{"formula": "hexagonal Be4GeTe5", "sg": "P6_3mc, hexagonal", "xc": "r2SCAN+rVV10", "volume per atom [Å³ per atom]": 23.5}
{"formula": "tetragonal Li2PtGe2", "sg": "I4_1/amd, tetragonal", "case": "spin-orbit: if heavy", "xc": "Eliashberg theory (on r2SCAN's linear response, with PBEsol's spin-orbit correction)", "superconducting critical temperature T_c from the isotropic Eliashberg equations [K]": 1.3, "T_c (anisotropic Eliashberg, r2SCAN, any SOC correction included) [K]": 1.4, "dimensionless e-ph coupling constant": 0.53, "r2SCAN logarithmically averaged phonon energy ħω_log, with the spin-orbit coupling correction if any [meV]": 13.8, "Sommerfeld constant from r2SCAN with any spin-orbit coupling correction included [mJ/(mol K²)]": 5.49, "defect-free London length λ_L calculated with r2SCAN, including the spin-orbit correction if any [nm]": 45}
{"formula": "cubic V6GeAs", "sg": "Pm-3, cubic", "xc": "r2SCAN with the coupling to phonons", "γ (r2SCAN) [mJ/(mol K²)]": 32.85}
{"formula": "ScTi3Zn4", "sg": "Im-3m", "xc": "PBEsol", "magnetization M [μ_B/atom]": 0.00}
{"formula": "orthorhombic ordered Hg0.5Zn0.5Se0.5S0.5", "sg": "I2_12_12_1, orthorhombic", "xc": "DD-r2SCANH with spin-orbit coupling", "calculated band-gap energy [eV]": 1.33}
{"formula": "RbMo2O4", "sg": "P1", "case": "temperature: 900, bands: hse06, carriers: electrons, doping: 19", "xc": "r2SCAN's bands fitted to HSE06's (with spin-orbit coupling)", "band gap used in the calculation (HSE06 with spin-orbit coupling) [eV]": 1.14}
{"formula": "triclinic NaAlSn5", "sg": "P1, triclinic", "case": "temperature: 900, bands: hse06, carriers: holes, doping: 19", "xc": "strained cells' stresses (r2SCAN+rVV10)", "P-wave modulus M as provided to AMSET [GPa]": 72}
{"formula": "monoclinic Hg2GeTe4", "sg": "Pc, monoclinic", "case": "start: r²SCAN, carriers: electrons", "xc": "G0W0 from r2SCAN, with spin-orbit coupling where it matters, at 300 K", "G0W0 electron density-of-states effective mass [m0]": 0.08}
{"formula": "2H-NbSe2", "sg": "P6_3/mmc, hexagonal", "xc": "r2SCAN", "G [GPa]": 19, "elastic modulus [GPa]": 49}
{"formula": "trigonal LaTiTaO6", "sg": "P312, trigonal", "xc": "r2SCANh", "total (electronic + ionic) dielectric constant": 30.2, "experiment": "LaTiTaO6 (aeschynite, Pnma): static permittivity 24.4 (ceramic, at microwave frequency)"}
{"formula": "AgInGeTe4", "sg": "I-4", "xc": "r2SCAN", "volume per atom [Å³ per atom]": 34.6}
{"formula": "orthorhombic Sr14Ge11N6", "sg": "Pmmn, orthorhombic", "case": "(011) face", "xc": "r2SCAN+rVV10", "work function [eV]": 2.91}